DFT results

Ta$_{2}$Sn$_{2}$S$_{6}$TeSe [Cm] / DFT-HSE06 / formation energy per atom: -0.67 eV atom⁻¹
triclinic Pd2TeSeS2 [P1, no. 1], (001)-plane biaxial strain: +1%, cell clamped out of plane / DFT-r2SCAN / mean distance to the closest neighbouring atom: 2.342 Å / minimum distance from Te to its nearest neighbors: 2.436 Å / longest Te–X distance (X = first-shell neighbor): 2.595 Å